First-principles data

WC run on Mg2SeI2, S substituting for Se in a sheet, 1 in 7 finished: conduction band minimum below the vacuum level = 3.41 eV
PET-MAD-S 1.6 (machine-learned potential) run on MgZn2-type BaMg2, (10-10)-oriented surface, 17.0 Å film finished: specific surface energy = 0.48 J/m²
PET-OMat-S (machine-learned potential) run on thortveitite (scandium disilicate), niobium on the silicon site (Nb_Si), 1 in 8 finished: substitution energy E_sub = 1.97 eV
vdW-DF-C09 run on Cu3Al (P63/mmc), (0001) surface, 8.4 Å film finished: specific surface energy = 1.95 J/m²
r2SCAN+D3(BJ) run on trigonal ordered In0.25Ga0.75Te0.75Se0.25 (P3m1, No. 156), mercury on the gallium site (Hg_Ga) (site 1 of 3), 1 in 12 (remark: doubtful) finished: substitution energy E_sub = 1.14 eV
r2SCAN+SOC run on rhombohedral tantalum titanium carbide Ta5Ti2C7 (R-3m, No. 166) finished: DOS within ~0.4 eV of EF = 0.287 states/eV per atom
r2SCAN+D3(BJ)-ATM run on orthorhombic Cl1 Cs1 F2 (Pnnm, No. 58) (remark: doubtful: it relaxed to a cell whose proportions differ from the given one's by over 8%) finished: volume = 25.7 Å³ per atom
SevenNet-l3i5 (machine-learned potential) run on tetragonal hafnium manganese boride Hf2MnB2 (P4/mbm, No. 127) finished: B0 = 207 GPa
HSE06 run on orthorhombic Li-Ca-Bi compound LiCaBi (Pnma, No. 62), (100)-oriented surface, 15.4 Å film finished: conduction band minimum below the vacuum level = 2.80 eV
HSEsol run on Zr3In (P63/mmc), (10-10) surface, 10.8 Å film finished: calculated band-gap energy = 0.00 eV
HSE06 run on tetragonal At1 Ba1 H1 (P4/nmm, No. 129), (100)-oriented surface, 9.4 Å film finished: ionisation energy = 5.11 eV
PBEsol run on rhombohedral rubidium europium sulfide RbEuS2 (R-3m, No. 166), chlorine on the sulfur site (Cl_S), 1 in 14 finished: DOS within ~0.4 eV of EF = 1.478 states/eV per atom, near-EF spin polarization = 99.06 %, total spin moment per cell = 43 μB, maximum site-projected spin moment = 6.393 μB
r²SCAN run on CuAgMnSiS4 (I-4) finished: hole effective mass mh* harmonically averaged over directions = 0.567 mₑ, G_VRH = 23.18 GPa, E_VRH = 62.98 GPa, maximum site-projected spin moment = 4.375 μB, ΔE_mix vs. I-42m Cu2MnSiS4 and I-42m Ag2MnSiS4 = 7.469 meV/atom, ν_VRH = 0.358
HSE03 run on hexagonal Ta-Co compound TaCo3 (P63/mmc, No. 194), (0001)-oriented surface, 4.1 Å film finished: calculated band-gap energy = 0.00 eV
HSE06 run on monoclinic Rh-Au-Ga compound RhAuGa3 (C2/m, No. 12), (110)-oriented surface, 4.4 Å film finished: WF = 4.56 eV
r²SCAN run on Zr3Cu4Al2 (C2/m), (100) surface, 8.7 Å film finished: mean nearest-neighbour (NN) spacing = 2.531 Å, distance between the top and bottom atomic planes of the slab = 6.939 Å, separation of the closest pair of atoms = 2.437 Å
r2SCAN+SOC run on CaAu10Ag2 (P-1), Mg substituting for Ag, 1 in 4 (remark: doubtful: it includes the strain energy of another functional's geometry) finished: substitution energy E_sub = -1.27 eV
r²SCAN run on rhombohedral cadmium sulfide (R3m, No. 160), phosphorus on the sulfur site (P_S) (site 3 of 3), 1 in 12 (remark: doubtful: the moment doesn't fit the electron count, so bands are partly filled on this k-mesh) finished: total spin moment per cell = 0.828 μB, maximum site-projected spin moment = 0.310 μB
BLYP run on Ba6NiCu (P-31c), (11-20) surface, 7.6 Å film (remark: doubtful: it includes the strain energy of another functional's geometry) finished: specific surface energy = 0.49 J/m²
PBEsol run on monoclinic Cl1 Hf1 Se2 Tl1 (P21/m, No. 11) (remark: without LO-TO splitting) finished: highest phonon wavenumber at q = 0 (without LO–TO splitting) = 287 1/cm
SevenNet-l3i5 (machine-learned potential) run on orthorhombic ordered Sn0.375Ge0.25Si0.375 (Pmm2, No. 25), neutral interstitial copper (Cu_i), 32-atom cell, from the pure elements finished: defect formation enthalpy ΔHf = 1.16 eV
r²SCAN run on orthorhombic ordered Mg0.75Zn0.25Ga (Immm, No. 71), (100)-oriented surface, 7.5 Å film finished: specific surface energy = 0.66 J/m²
r²SCAN run on orthorhombic Zr-Ir-Ni compound Zr2Ir3Ni3 (Pmmm, No. 47), copper on the nickel site (Cu_Ni) (next to 6 Ir, 2 Ni and 4 Zr), 1 in 12 finished: a-axis lattice constant = 3.879 Å, b-axis length = 3.898 Å, c-axis length = 7.586 Å, mean dopant–neighbour distance over the 12 closest atoms = 2.741 Å, lattice volume change on a per-atom basis = 0.285 %
r2SCAN+D3(BJ) run on trigonal S7 Se3 Sn4 Ta1 (P3m1, No. 156), indium on the tin site (In_Sn) (site 3 of 4), 1 in 12 finished: substitution energy E_sub = 0.18 eV
vdW-DF-C09 run on hexagonal Au-Zn compound AuZn5 (P-62m, No. 189), (10-10)-oriented surface, 16.5 Å film finished: DOS within ~0.2 eV of EF = 0.202 states/eV per atom
HSE06 run on RhCo5Ni2 (Pmmn) finished: DOS within ~0.4 eV of EF = 0.349 states/eV per atom, near-EF spin polarization = -42.69 %, maximum site-projected spin moment = 2.164 μB
r²SCAN run on rhombohedral zirconium niobium nitride Zr4NbN5 (R-3m, No. 166), neutral zirconium vacancy (V_Zr) (site 1 of 2), 30-atom cell, from the pure elements finished: defect formation enthalpy ΔHf = 2.47 eV
r²SCAN run on tetragonal Ti-Ta compound TiTa (P4/nmm, No. 129), (001)-oriented surface, 12.9 Å film finished: mean nearest-neighbour (NN) spacing = 2.803 Å, distance between the top and bottom atomic planes of the slab = 11.13 Å, separation of the closest pair of atoms = 2.775 Å
r²SCAN run on SrAg2Te2 (P-3m1), (10-11) surface, 7.1 Å film finished: conduction band minimum below the vacuum level = 3.06 eV
PBEsol+DMFT run on rhombohedral hafnium titanium nitride Hf6TiN7 (R-3m, No. 166), oxygen on the nitrogen site (O_N) (site 2 of 4), 14.3% O finished: long-time d-shell moment in the paramagnet (maximum over sites) = 0.107 μB, instantaneous d-shell moment (maximum over sites) = 1.439 μB
HSE06 run on MgS2 (Pa-3), (001) surface, 9.1 Å film finished: calculated band-gap energy = 3.52 eV
r²SCAN run on CsCl-type rhodium aluminide, rhenium on the aluminum site (Re_Al), 1 in 16 finished: substitution energy E_sub = 4.49 eV